Computed values

Cs₂RbIrO₆ (Fm3̄m); r²SCAN; lowest zone-centre optic mode frequency (negative when imaginary) 50.85 1/cm
MoCoSi (F4̄3m); HSE06; lowest zone-centre optic mode frequency (negative when imaginary) 247.1 1/cm
C₆H₄BCl₃N₂Se (C2/m), at 1.5 GPa; r2SCAN+D3(BJ); lowest zone-centre optic mode frequency (negative when imaginary) 62.72 1/cm
Ru₃Pd₃Al₅In (Cmm2); PET-OMAD-S (machine-learned potential); lowest zone-centre optic mode frequency (negative when imaginary) 70.84 1/cm
Pd₃Sb₂ (Ibam); PBEsol; lowest zone-centre optic mode frequency (negative when imaginary) 63.35 1/cm
Ba₂BiTaO₆ (R3̄), at 12 GPa; PBEsol; lowest zone-centre optic mode frequency (negative when imaginary) 41.12 1/cm; average high-frequency dielectric constant 5.766; static refractive index n(0) averaged over directions 2.401; linear birefringence (e-ray index minus o-ray index) -0.033
LaCr₇O₁₂ (Im3̄); MACE-MPA-0 (machine-learned potential); lowest zone-centre optic mode frequency (negative when imaginary) -69.83 1/cm
Cd2LaAuTe4 (P2/m); PET-OMat-S (machine-learned potential); lowest zone-centre optic mode frequency (negative when imaginary) -48.27 1/cm
C14H22Cl2Cu2N4O2 (P-1), at 4 GPa; r2SCAN+D3(BJ); lowest zone-centre optic mode frequency (negative when imaginary) 40.45 1/cm
Zr₃NbC₂N₂ (R3̄m); PET-MAD-S 1.6 (machine-learned potential); lowest zone-centre optic mode frequency (negative when imaginary) 117.5 1/cm
Ca2BiI (R-3m); PBEsol; lowest zone-centre optic mode frequency (negative when imaginary) 46.28 1/cm
B2Al5As4Sb3 (R3m); PET-OMat-S (machine-learned potential); lowest zone-centre optic mode frequency (negative when imaginary) 35.96 1/cm
Cu₅Co₆Ga (Cmmm); MACE-MPA-0 (machine-learned potential); lowest zone-centre optic mode frequency (negative when imaginary) 115.3 1/cm
ordered Hg₀.₆Cd₀.₄S (R3̄m); PET-OMat-S (machine-learned potential); lowest zone-centre optic mode frequency (negative when imaginary) -118.5 1/cm
TaV₇ (I4/mmm); PBEsol; lowest zone-centre optic mode frequency (negative when imaginary) 120.1 1/cm
CaV₂In₄ (I4/mmm); PET-OMat-S (machine-learned potential) (remark: not the ground state); lowest zone-centre optic mode frequency (negative when imaginary) 57.34 1/cm
Cu4PtAl5 (P4/mmm); r²SCAN; lowest zone-centre optic mode frequency (negative when imaginary) 68.40 1/cm
Sc3NbMn4 (Pmmm); MACE-MPA-0 (machine-learned potential); lowest zone-centre optic mode frequency (negative when imaginary) 50.43 1/cm
Ni8Mg (I4/mmm); EAM (force field); lowest zone-centre optic mode frequency (negative when imaginary) 96.55 1/cm
Ta₆VCrMn₈ (I4/mmm); PET-OMat-S (machine-learned potential); lowest zone-centre optic mode frequency (negative when imaginary) 63.30 1/cm
arsenous chloride (AsCl₃) (R3̄), at 8 GPa; r2SCAN+D3(BJ); lowest zone-centre optic mode frequency (negative when imaginary) 94.46 1/cm
Lu3O8 (P-62m); r²SCAN; lowest zone-centre optic mode frequency (negative when imaginary) -480.7 1/cm
Ti3Ni2Al (P4/mmm); HSE06; lowest zone-centre optic mode frequency (negative when imaginary) 82.98 1/cm
ScZrTaO6 (P-31c); PBEsol; lowest zone-centre optic mode frequency (negative when imaginary) 37.74 1/cm; average high-frequency dielectric constant 5.220; static refractive index n(0) averaged over directions 2.285; linear birefringence (e-ray index minus o-ray index) -0.263
AsSCl (P1̄); rVV10; lowest zone-centre optic mode frequency (negative when imaginary) 75.13 1/cm
PbCa₃S₄ (Cmmm); PET-OMat-S (machine-learned potential); lowest zone-centre optic mode frequency (negative when imaginary) 64.40 1/cm
Ir8Ge (I4/mmm); SevenNet-l3i5 (machine-learned potential); lowest zone-centre optic mode frequency (negative when imaginary) 55.69 1/cm
PdNi₃GeSi₃ (R3); SevenNet-0 (machine-learned potential); lowest zone-centre optic mode frequency (negative when imaginary) 80.52 1/cm
CaTiCl₆ (R3̄); SevenNet-l3i5 (machine-learned potential); lowest zone-centre optic mode frequency (negative when imaginary) 73.42 1/cm
sodium hexachloropalladate (Na₂PdCl₆) (R3̄); r2SCAN+D3(BJ); lowest zone-centre optic mode frequency (negative when imaginary) 53.94 1/cm
CdSnS (P21/m); PBEsol; lowest zone-centre optic mode frequency (negative when imaginary) 38.50 1/cm
K3InH2F4 (C2/m); PBEsol; lowest zone-centre optic mode frequency (negative when imaginary) 78.31 1/cm; average high-frequency dielectric constant 2.284; static refractive index n(0) averaged over directions 1.511